Simulation summary

| Crystal | Symmetry | Case | Method | Remark | Surface energy [J/m²] |
|---|---|---|---|---|---|
| Au5Zn2Al2 | C2/m | (001) surface, 20.7 Å film | DFT (PBEsol) | doubtful: the cells may differ in a second way, such as a distortion that only some of them made, so their differences needn't come from the stated change | 0.8 |
| BaMgO2 | Pnma | (001) surface, 12.0 Å thick | hybrid DFT (HSE06) | doubtful: it includes the strain energy of another functional's geometry | 0.9 |
| Ru5Pt2 | Immm | (010) surface, 7.6 Å thick | vdW-DF | doubtful: it includes the strain energy of another functional's geometry | 2.5 |
| Pt2Ag | P-3m1 | (10-11) surface, 13.6 Å thick | DFT (r2SCAN) | - | 1.7 |
| Ruddlesden-Popper distrontium titanate | I4/mmm | (100) surface, 9.7 Å thick | MS-B86bl | doubtful: it includes the strain energy of another functional's geometry | 0.9 |
| Y6AuAg5 | P2/m | (001) surface, 15.2 Å film | BEEF-vdW | doubtful: it includes the strain energy of another functional's geometry | 1.1 |
| Ti4SnC2P | P-6m2 | (11-20) surface, 6.3 Å film | DFT (PBEsol) | - | 2.5 |
| SrCa8Pd6 | R-3 | (11-20) surface, 8.6 Å thick | rev-vdW-DF2 | doubtful: it includes the strain energy of another functional's geometry | 0.8 |
| CoNi | C2/m | (001) surface, 11.3 Å thick | DFT (r2SCAN) | doubtful: it includes the strain energy of another functional's geometry | 2.4 |
| NaLuO2 | R-3m | (11-20) surface, 9.9 Å thick | r2SCAN+D3(BJ) | doubtful: it includes the strain energy of another functional's geometry | 1.9 |
| VMnCoSi | F-43m | (110) surface, 4.0 Å thick | vdW-DF | doubtful: it includes the strain energy of another functional's geometry | 2.1 |
| TiNbGe | P-62m | (10-10) surface, 17.8 Å film | DFT (PBEsol) | - | 2.5 |